Simulation summary

FePtNi3 [#107] by EAM (force field) => lowest ω_opt(Γ) (< 0 if imaginary) 96.05 cm^-1
TaMo5N6 [C2/m] by PET-OMat-S (machine-learned potential) => cell volume per atom 10 Å^3/atom
SbB3N4 [#25] by LDA => cell volume per atom 13 Å^3/atom
MgZn5O6 [Cm], -2.25% biaxial strain in the (001) plane, other dimensions held by rigid-ion Morse (force field) => ΔE vs. the undeformed cell 12.43 meV per atom, avg. in-plane stress (+ = tension) -7.964 GPa
shandite-type Rh3Pb2S2 by SevenNet-l3i5 (machine-learned potential) => cell volume per atom 20 Å^3/atom
K2AgTaS4 [#70] by PBE (remark: doubtful) => CBM effective mass 1.55 m_e
Fe2Ru3Ni3 [#47], ε_[010] = -1.2%, uniaxial by PET-OMat-S (machine-learned potential) => ΔE vs. the undeformed cell 0.878 meV per atom, uniaxial stress (+ tensile, − compressive) -1.905 GPa
SnMoTeO8 [P3m1] by PBE => calculated minimum direct band gap 1.536 eV
Bi3SbSe6, 2D slab by LDA => EA 5.3 eV
MnFeCo [I4mm], -2% uniaxial strain along [100] by MEAM (force field) => cell volume per atom 12 Å^3/atom
InGaAsSb [#46] by optB88-vdW (remark: doubtful: it includes the strain energy of another functional's geometry) => E_form -0.1 eV per atom
Sb8Se3Te [#156] by LDA (VWN) (remark: doubtful) => density of electronic states g(E) within roughly 0.4 eV on either side of the Fermi level 0.453 states/eV per atom
CaAgAs [#189], -0.8% equibiaxial strain in (0001) by PBE => lowest ω_opt(Γ) (< 0 if imaginary) 72.82 cm^-1
V3C2F [P-4m2], -2.4% biaxial strain in the (001) plane by PBE => strain component in the direction normal to (001) 1.898 %
SrBeTiPb2 [#129], -0.75% equibiaxial strain in (001) by PET-OMat-S (machine-learned potential) => cell volume per atom 25 Å^3/atom
zinc-blende AlP [F-43m], at 3 GPa by PBEsol => ε(0) 10; vs experiment: AlP (zincblende, F-43m) at ambient pressure: static permittivity = 9.8